Computed values

Ba2Re6S11 in R-3c was studied in r2SCAN, where its electrons per atom (filled shells, Ba 5p) equals 6.0, its band centre from the valence band top (filled shells, Ba 5p) equals -13.33 eV, its electrons per atom (filled shells, Re 5d) equals 5.5, its band centre from the valence band top (filled shells, Re 5d) equals -3.66 eV, its electrons per atom (filled shells, S 3p) equals 4.6 and its band centre from the valence band top (filled shells, S 3p) equals -3.56 eV.

Within r2SCAN, NbO4Y in C2/m is found to have an electrons per atom (filled shells, Y 4d) of 1.1, a band centre from the valence band top (filled shells, Y 4d) of -2.44 eV, an electrons per atom (filled shells, Nb 4d) of 2.5, a band centre from the valence band top (filled shells, Nb 4d) of -3.16 eV, an electrons per atom (filled shells, O 2p) of 4.9 and a band centre from the valence band top (filled shells, O 2p) of -1.83 eV.

Within r2SCAN, AmFMo2O7 in P2/c is found to have an electrons per atom (filled shells, Am 6d) of 1.0, a band centre from the valence band top (filled shells, Am 6d) of -5.31 eV, an electrons per atom (filled shells, Am 5f) of 6.1, a band centre from the valence band top (filled shells, Am 5f) of -0.67 eV, an electrons per atom (filled shells, Mo 4d) of 3.4 and a band centre from the valence band top (filled shells, Mo 4d) of -5.77 eV.

Within r2SCAN, AlCNb2 MAX phase in P6_3/mmc is found to have an electrons per atom (filled shells, Nb 4d) of 4.1, a band centre from the Fermi level (filled shells, Nb 4d) of -3.18 eV, an electrons per atom (filled shells, Al 3p) of 2.1, a band centre from the Fermi level (filled shells, Al 3p) of -3.00 eV, an electrons per atom (filled shells, C 2p) of 3.1 and a band centre from the Fermi level (filled shells, C 2p) of -4.70 eV.

LaOsSi in P4/nmm was studied in r2SCAN, where its electrons per atom (filled shells, Si 3p) equals 2.8 and its band centre from the Fermi level (filled shells, Si 3p) equals -3.38 eV.

Within r2SCAN, HfPd2Sb in P6_3/mmc is found to have an electrons per atom (filled shells, Pd 4d) of 9.3, a band centre from the Fermi level (filled shells, Pd 4d) of -3.80 eV, an electrons per atom (filled shells, Hf 5d) of 2.8, a band centre from the Fermi level (filled shells, Hf 5d) of -2.65 eV, an electrons per atom (filled shells, Sb 5s) of 1.5 and a band centre from the Fermi level (filled shells, Sb 5s) of -10.47 eV.

Within r2SCAN+U+rVV10, CoMn2O6 in C2/m is found to have an electrons per atom (filled shells, Co 3d) of 6.9, a band centre from the valence band top (filled shells, Co 3d) of -3.72 eV, an electrons per atom (filled shells, Mn 3d) of 4.8, a band centre from the valence band top (filled shells, Mn 3d) of -3.91 eV, an electrons per atom (filled shells, O 2p) of 4.8 and a band centre from the valence band top (filled shells, O 2p) of -2.99 eV.

ordered Hf0.5Zr0.5Au2 in P4/mmm was studied in r2SCAN, where its electrons per atom (filled shells, Hf 5d) equals 3.2, its band centre from the Fermi level (filled shells, Hf 5d) equals -3.54 eV, its electrons per atom (filled shells, Zr 4d) equals 3.1, its band centre from the Fermi level (filled shells, Zr 4d) equals -3.06 eV, its electrons per atom (filled shells, Au 5d) equals 9.5 and its band centre from the Fermi level (filled shells, Au 5d) equals -5.66 eV.

Al2Ca2Ge3 in C2/m was studied in r2SCAN, where its electrons per atom (filled shells, Al 3p) equals 2.0, its band centre from the Fermi level (filled shells, Al 3p) equals -4.20 eV, its electrons per atom (filled shells, Ge 4s) equals 1.5, its band centre from the Fermi level (filled shells, Ge 4s) equals -8.11 eV, its electrons per atom (filled shells, Ge 4p) equals 3.5 and its band centre from the Fermi level (filled shells, Ge 4p) equals -2.16 eV.

Within r2SCAN, AsCoRh in Pnma is found to have an electrons per atom (filled shells, As 4p) of 3.5 and a band centre from the Fermi level (filled shells, As 4p) of -5.61 eV.

Within r2SCAN, Cu6Ga2Mn in C2/m is found to have an electrons per atom (filled shells, Ga 4p) of 2.7 and a band centre from the Fermi level (filled shells, Ga 4p) of -3.75 eV.

Within r2SCAN+rVV10, CuRb3S2 in R-3c is found to have an electrons per atom (filled shells, Rb 4p) of 6.0, a band centre from the valence band top (filled shells, Rb 4p) of -10.99 eV, an electrons per atom (filled shells, Cu 3d) of 9.7, a band centre from the valence band top (filled shells, Cu 3d) of -1.41 eV, an electrons per atom (filled shells, S 3p) of 5.3 and a band centre from the valence band top (filled shells, S 3p) of -1.51 eV.